Crystal, Symmetry, Case, Method, Remark, Result
Ag7AuZn8, Pm-3m, -, PBE, -, volume 16 Å³ per atom
D019 NbCo3, -, "W atom occupying a Nb lattice site, substituted fraction x = 1/6", LDA, "doubtful: the average over energy may be far from the value at the Fermi level itself, and can even change the other way", density of states within about 0.4 eV of the Fermi level 1.109 states/eV per atom
SiSn, P3m1, "Mg atom occupying a Si lattice site (site 1 of 6), with 16.7% magnesium", PBEsol, -, lattice constant a 4.125 Å; lattice constant c 22.41 Å; mean distance from the doped site to its 4 nearest neighbours 2.842 Å; change in volume per atom 2.815 %
strontium thioaluminate, Cccm, -, PBE, -, volume 24 Å³ per atom
GeSiC, P3m1, -, PET-OMat-S (machine-learned potential), -, volume 14 Å³ per atom
Fe3CoNi2, C2/m, "(010) surface plane, 5.4 Å thin film", r2SCAN, doubtful: it includes the strain energy of another functional's geometry, surface energy 2.5 J/m²
WMoS4, R3m, "neutral S-site vacancy (site 3 of 4), supercell size: 24 atoms, reference: pure elements", rev-vdW-DF2, doubtful: it includes the strain energy of another functional's geometry, defect formation energy 3.5 eV
InGa2N3, P3m1, "Si atom occupying a Ga lattice site (site 2 of 2), substituted fraction x = 1/8", r2SCAN, -, calculated widest gap near the Fermi level 0.927 eV; calculated gap between filled and empty levels 0.000 eV
hcp metallic lithium, P63/mmc, "(0001) surface plane, 15.0 Å thin film", r2SCAN, -, surface energy 0.5 J/m²
Al2GeSiO7, Cm, "(010) surface plane, 7.9 Å thin film", HSE06@PBE, -, electron affinity 4.0 eV
TaNbC2, R-3m, "(11-20) surface plane, 6.3 Å thin film", r2SCAN, -, work function 4.1 eV
SnGe2SiO8, Pmmm, "neutral Ge vacancy (site 2 of 2), 36-atom cell, from the pure elements", MACE-MPA-0 (machine-learned potential), -, defect formation energy 10.4 eV
HfZr2SiO8, I-4, "neutral O vacancy (4-fold site), 24-atom cell, from the pure elements", MACE-MPA-0 (machine-learned potential), -, defect formation energy 5.6 eV
PtSeTe, P3m1, "(11-20) surface plane, 9.8 Å thin film", PBEsol, -, work function 4.8 eV
Mg2Ni3P, R-3m, "neutral antisite P on the Mg sublattice, supercell size: 24 atoms, reference: pure elements", PBE, -, defect formation energy 0.9 eV
HfZrTi2O8, P2, "Nb atom occupying a Ti lattice site (site 2 of 2), substituted fraction x = 1/4", PBEsol, -, net spin moment of the cell 0.968 μB; largest spin moment on one atom 0.260 μB